Computed values

formula & case & functional & remark & relative energy at 2 V/nm (polar phase at the same field taken as zero) [meV per 5-atom cell] \\
\hline
α-In2Se3-type monolayer of Ga2S3 at the transition state of uniform reversal with its dipole like the polar form's & the polar form is taken with its fourfold metal below and sixfold above, in an applied vertical field D/ε0, positive upward, atoms held fixed & LDA & not checked against measurements & 109.71 \\
α-In2Se3-type monolayer of In2S3 at the transition state of uniform reversal with its dipole like the polar form's & the polar form is taken with its fourfold metal below and sixfold above, in an applied vertical field D/ε0, positive upward, atoms held fixed & PBEsol & not checked against measurements & 24.60 \\
α-In2Se3-type monolayer of In2Se3 at the transition state of uniform reversal with its dipole opposite to the polar form's & the polar form is taken with its fourfold metal below and sixfold above, in an applied vertical field D/ε0, positive upward, atoms held fixed & LDA & not checked against measurements & 4.2 \\